Simulation summary

With LDA (VWN), we obtain for Pt$_2$Mg$_4$CaSr (Pm, #6) a computed bandgap energy of 0.00 eV. Calculations on the (0001) surface of Co$_9$WTa$_2$ (P$\bar{3}$m1, #164) (12.4-Å-thick slab) with EAM (force field) yield a surface energy σ of 2.08 J/m^2. With HSE06, we obtain for the (101) surface of Zr4CoPt (P4/mcc) (6.2 Å film) a WF of 3.60 eV. Calculations on a P$_{As}$ center (site 2 of 2) in a sheet of As$_2$S$_2$Se (substitution level 1/8) with PBEsol (remark: doubtful) yield an electron affinity of 3.67 eV. Calculations on ordered InP$_{0.5}$Sb$_{0.5}$ (Ima2, #46) with r2SCAN yield a computed bandgap energy of 0.00 eV. With AM05, we obtain for a Te$_{I}$ center (3-fold site) in SrI$_2$ (Pbca, #61) (substitution level 1/16) an energy of substitution of 2.47 eV. Calculations on a film with its surfaces parallel to the (11$\bar{2}$0) planes of AlV$_2$C (with a thickness of about 7 Å, orientation given in the ordered crystal's own axes) with PBEsol yield a unit-cell edge length a of 4.981 Å, a b-axis length of 6.740 Å, an avg. NN distance r$_{NN}$ of 2.112 Å and a distance between the outermost atomic planes of 5.843 Å. Calculations on the (10-10) surface of TeO3 (R-3c) (5.7 Å film) with HISS (remark: doubtful: it includes the strain energy of another functional's geometry) yield a surface energy σ of 1.48 J/m^2. Calculations on a v$_{Ta}^{0}$ center in CoMnTa$_2$ (P4/mmm, #123) (supercell of 32 atoms) with PBEsol yield a DOS within ~0.4 eV of E$_F$ of 0.764 states/eV per atom, a spin polarization around the Fermi energy of 9.47 %, a total spin moment m$_s$ of the cell of 9.39 Bohr magnetons and a maximum site-projected spin moment of 1.179 Bohr magnetons. Calculations on PtCo$_4$Fe (P6/mmm, #191) with r2SCAN yield a lowest zone-centre optic mode frequency (negative when imaginary) of 16.81 cm⁻¹. Calculations on the (100) surface of beta-KBH$_4$ (9.3-Å-thick slab) with HISS yield an electron affinity of 0.85 eV. With r2SCAN, we obtain for CuPdBaSb$_2$ (P4/nmm, #129) a DOS within ~0.4 eV of E$_F$ of 0.383 states/eV per atom. Calculations on a Co$_{Ni}$ center (14-fold site) in Ni$_3$B (Cmcm, #63) (substitution level 1/18) with r2SCAN yield a DOS within ~0.4 eV of E$_F$ of 0.784 states/eV per atom, a spin polarization around the Fermi energy of -11.71 %, a total spin moment m$_s$ of the cell of 2.299 Bohr magnetons and a maximum site-projected spin moment of 1.702 Bohr magnetons. With r2SCAN, we obtain for a Sn$_{Ga}$ center (site 1 of 2) in Ga$_2$Mg$_3$Si$_3$N$_8$ (P$\bar{4}$, #81) (substitution level 1/4) an energy of substitution of 3.53 eV. Calculations on the (100) surface of Al$_2$V$_5$ (C2/m, #12) (9.1-Å-thick slab) with OFR2 yield a DOS within ~0.2 eV of E$_F$ of 0.990 states/eV per atom. With PBEsol, we obtain for a (10-10) film of Rh2In2Sn (about 8 Å thick (on the ordered crystal's own axes), with Al for the outermost In) a WF of 4.58 eV. Calculations on a v$_{Al}^{0}$ center in AlAuS$_2$ (P4$_2$/m, #84) (supercell of 32 atoms) with r²SCAN+D3(BJ)-ATM yield a total spin moment m$_s$ of the cell of 3 Bohr magnetons and a maximum site-projected spin moment of 0.396 Bohr magnetons. Calculations on a (11-20) film of SrAlSiH (about 8 Å thick, with Cl for the outermost H) with r2SCAN yield an electron affinity of 3.56 eV. With r2SCAN, we obtain for the (110) surface of RhMo$_4$V$_5$ (P4/mmm, #123) (4.3-Å-thick slab) a WF of 4.59 eV. With HSE06, we obtain for the (001) surface of Al$_8$Au (I4/mmm, #139) (6.0-Å-thick slab) (remark: doubtful) a DOS within ~0.2 eV of E$_F$ of 0.229 states/eV per atom. With SOGGA, we obtain for the (010) surface of AlAg$_5$ (Cmmm, #65) (12.1-Å-thick slab) a WF of 4.25 eV. With r2SCAN, we obtain for Ti$_4$SbN$_2$S (P$\bar{6}$m2, #187) a unit-cell edge length a of 3.226 Å, a c-axis lattice parameter of 11.82 Å, a ρ$_{calc}$ of 5.822 g cm⁻³, an avg. NN distance r$_{NN}$ of 2.264 Å and a minimum atomic pair distance r$_{min}$ of 2.119 Å. With HSE06, we obtain for substitutional vanadium on the Bi site in rhombohedral FeBiO$_3$ (substitution level 1/8) a computed energy gap between occupied and unoccupied states of 2.699 eV, a total spin moment m$_s$ of the cell of 2 Bohr magnetons and a maximum site-projected spin moment of 4.120 Bohr magnetons. With AM05, we obtain for Ta3Cr (Fm-3m) a DOS within ~0.4 eV of E$_F$ of 1.229 states/eV per atom. Calculations on a Fe$_{Ru}$ center in NiRuCa$_2$Ge$_2$ (P$\bar{4}$m2, #115) (substitution level 1/4) with r2SCAN yield an energy of substitution of 0.66 eV. Calculations on Zn$_2$HgMgS$_4$ (R3m, #160) with PBEsol (remark: without LO-TO splitting) yield a highest-frequency Γ mode without LO–TO splitting of 375 cm⁻¹. Calculations on the (101) surface of CaRuP (P4/nmm) (10.4 Å film) with MS-PBEl yield a DOS within ~0.2 eV of E$_F$ of 0.678 states/eV per atom. Calculations on Pt$_4$PdYb (Cmmm, #65) with SevenNet-0 (machine-learned potential) yield a K$_0$ of 153 GPa. With r²SCAN+rVV10, we obtain for RuCoV$_2$ (P4/mmm, #123) (remark: doubtful: the cells may be in different spin or electronic states, so their differences needn't come from the stated change) an enthalpy of mixing ΔH$_{mix}$ from the Pm$\bar{3}$m end members VRu and VCo of -15.99 meV per atom. Calculations on the (100) surface of ordered Ge$_{0.75}$Si$_{0.25}$ (P2$_1$/m, #11) (film thickness: 13.7 Å, termination: H) with SG4 (remark: doubtful: it includes the strain energy of another functional's geometry) yield an excess energy per unit surface area vs. the bulk and free H$_2$ molecules of 0.338 J/m^2. With HSE06, we obtain for the (110) surface of Ga$_5$Ni$_4$Ru (P4/mmm, #123) (4.2-Å-thick slab) (remark: doubtful: it includes the strain energy of another functional's geometry) a surface energy σ of 1.47 J/m^2. Calculations on a two-dimensional crystal of ordered Cd$_{0.5}$Hg$_{0.5}$Te (P2$_1$/c, #14) (N = 2 layers) with rVV10 (remark: doubtful) yield a hole effective mass (harmonic mean over directions) of 0.246 m₀.